{"formula": "trigonal BaFeRhO6", "sg": "No. 149", "xc": "r2SCAN+U shifted to the HSE06 gap", "calculated onset above band gap [eV]": 0.03, "onset of direct absorption at 10 per μm [eV]": 1.96, "direct absorption at 589 nm [per μm]": 1.2, "efficiency of an ideal solar cell 0.5 μm thick by direct absorption [%]": 25.3}
{"formula": "monoclinic Sc2Ni", "sg": "No. 12", "xc": "r2SCAN", "field gradient Vzz (Ni) [×10²¹ V/m²]": -5.35, "field gradient's asymmetry (Ni)": 0.41, "quadrupole coupling size (Ni) [MHz]": 20.9, "highest NQR line (Ni) [MHz]": 10.8}